{"compound": "bixbyite (Ia-3) In2O3 with a hydroxylated (111) face carrying bridging OH at an areal density of 3.4 nm⁻²", "system": "surface In atom (bonded to 5 O; 1.5 Å below the adsorbate-free surface's top heavy atom) beside the adsorbed product of the step O-Sn(NMe2)3* + H2O → O-Sn(NMe2)2(OH)* + HNMe2 (earlier: Sn(NMe2)4 binds at O-H and loses NMe2 as HNMe2), adsorbed at a surface density of 0.56 × 10¹⁴ per cm²", "method": "r2SCAN+rVV10", "remark": "the product may have lower forms", "shortest In-O bond distance [angstrom]": 2.09, "max. In-O bond distance [angstrom]": 2.28}